| Compound | Symmetry | System | Functional | Cell volume per atom [A^3/atom] |
|---|---|---|---|---|
| BaMgSi2O6 | I4/mmm | no spin | r²SCAN+rVV10 | 13.8 |
| BaPH | P21/m | - | r²SCAN+rVV10 | 24.5 |
| K2CrTcO6 | Fm-3m | - | r²SCAN | 11.4 |
| Cs5K5Te2Se3 | I-4m2 | - | PBE | 48.2 |